orthorhombic Ti3NSe (space group Cmcm, no. 63)
functional: DFT-r2SCAN
small-sphere absorption in water over the 400–700 nm range: 17 μm²/μm³
small-sphere absorption in water over the 700–1350 nm range: 4.8 μm²/μm³

cubic YIrCu4 (space group F-43m, no. 216)
functional: DFT-r2SCAN
small-sphere absorption in water over the 400–700 nm range: 18 μm²/μm³
small-sphere absorption in water over the 700–1350 nm range: 3.8 μm²/μm³

tetragonal MnPd7Sb2 (space group I4/mmm, no. 139)
functional: DFT-r2SCAN
small-sphere absorption in water over the 400–700 nm range: 17 μm²/μm³
small-sphere absorption in water over the 700–1350 nm range: 5.4 μm²/μm³

orthorhombic Ag3Au2Zn2 (space group Immm, no. 71)
functional: DFT-r2SCAN
small-sphere absorption in water over the 400–700 nm range: 26 μm²/μm³
small-sphere absorption in water over the 700–1350 nm range: 1.9 μm²/μm³

tetragonal Y2NiIn8 (space group P4/mmm, no. 123)
functional: DFT-r2SCAN
small-sphere absorption in water over the 400–700 nm range: 12 μm²/μm³
small-sphere absorption in water over the 700–1350 nm range: 4.1 μm²/μm³

trigonal YSc3Al8 (space group P3m1, no. 156)
functional: DFT-r2SCAN
small-sphere absorption in water over the 400–700 nm range: 12 μm²/μm³
small-sphere absorption in water over the 700–1350 nm range: 4.9 μm²/μm³

cubic Sc2MgAg (space group Fm-3m, no. 225)
functional: DFT-r2SCAN
small-sphere absorption in water over the 400–700 nm range: 22 μm²/μm³
small-sphere absorption in water over the 700–1350 nm range: 10 μm²/μm³

orthorhombic Sc4PtGe3 (space group Pmm2, no. 25)
functional: DFT-r2SCAN
small-sphere absorption in water over the 400–700 nm range: 17 μm²/μm³
small-sphere absorption in water over the 700–1350 nm range: 5.8 μm²/μm³

orthorhombic BaCu2As4 (space group Fddd, no. 70)
functional: DFT-r2SCAN
small-sphere absorption in water over the 400–700 nm range: 13 μm²/μm³
small-sphere absorption in water over the 700–1350 nm range: 4.7 μm²/μm³

orthorhombic Ba2Pd5Ga4 (space group Fmmm, no. 69)
functional: DFT-r2SCAN
small-sphere absorption in water over the 400–700 nm range: 26 μm²/μm³
small-sphere absorption in water over the 700–1350 nm range: 5.6 μm²/μm³

Zn8GaAl2 (space group C2/m)
functional: DFT-r2SCAN
small-sphere absorption in water over the 400–700 nm range: 6.2 μm²/μm³
small-sphere absorption in water over the 700–1350 nm range: 0.41 μm²/μm³

tetragonal Ti2AgZn (space group P4mm, no. 99)
functional: DFT-r2SCAN
small-sphere absorption in water over the 400–700 nm range: 16 μm²/μm³
small-sphere absorption in water over the 700–1350 nm range: 4.0 μm²/μm³

VAl12 (space group Im-3)
functional: DFT-r2SCAN
small-sphere absorption in water over the 400–700 nm range: 6.7 μm²/μm³
small-sphere absorption in water over the 700–1350 nm range: 2.1 μm²/μm³

tetragonal BaMg2PtIn (space group I4mm, no. 107)
functional: DFT-r2SCAN
small-sphere absorption in water over the 400–700 nm range: 29 μm²/μm³
small-sphere absorption in water over the 700–1350 nm range: 5.0 μm²/μm³

tetragonal MgZr4 (space group I4/m, no. 87)
functional: DFT-r2SCAN
small-sphere absorption in water over the 400–700 nm range: 15 μm²/μm³
small-sphere absorption in water over the 700–1350 nm range: 4.2 μm²/μm³

monoclinic AuSn3As (space group C2/m, no. 12)
functional: r2SCAN+rVV10
small-sphere absorption in water over the 400–700 nm range: 14 μm²/μm³
small-sphere absorption in water over the 700–1350 nm range: 5.2 μm²/μm³

tetragonal HfZrBi (space group P4/nmm, no. 129)
functional: DFT-r2SCAN
small-sphere absorption in water over the 400–700 nm range: 15 μm²/μm³
small-sphere absorption in water over the 700–1350 nm range: 6.2 μm²/μm³

monoclinic Sc5TeSe5 (space group C2/m, no. 12)
functional: DFT-r2SCAN
small-sphere absorption in water over the 400–700 nm range: 7.8 μm²/μm³
small-sphere absorption in water over the 700–1350 nm range: 23 μm²/μm³

trigonal ordered Hf0.2Ti0.8Se2 (space group P-3m1, no. 164)
functional: r2SCAN+rVV10
small-sphere absorption in water over the 400–700 nm range: 15 μm²/μm³
small-sphere absorption in water over the 700–1350 nm range: 3.6 μm²/μm³

orthorhombic Mg6PtAg5 (space group Cmmm, no. 65)
functional: DFT-r2SCAN
small-sphere absorption in water over the 400–700 nm range: 16 μm²/μm³
small-sphere absorption in water over the 700–1350 nm range: 2.4 μm²/μm³

cubic Hf2CrIr (space group Fm-3m, no. 225)
functional: DFT-r2SCAN
small-sphere absorption in water over the 400–700 nm range: 11 μm²/μm³
small-sphere absorption in water over the 700–1350 nm range: 5.2 μm²/μm³

tetragonal ScPd5S (space group P4/mmm, no. 123)
functional: DFT-r2SCAN
small-sphere absorption in water over the 400–700 nm range: 15 μm²/μm³
small-sphere absorption in water over the 700–1350 nm range: 3.0 μm²/μm³

Y3Ag3Zn2 (space group P-62m)
functional: DFT-r2SCAN
small-sphere absorption in water over the 400–700 nm range: 24 μm²/μm³
small-sphere absorption in water over the 700–1350 nm range: 7.1 μm²/μm³

monoclinic ZnIn5Ga (space group C2/c, no. 15)
functional: DFT-r2SCAN
small-sphere absorption in water over the 400–700 nm range: 3.8 μm²/μm³
small-sphere absorption in water over the 700–1350 nm range: 0.93 μm²/μm³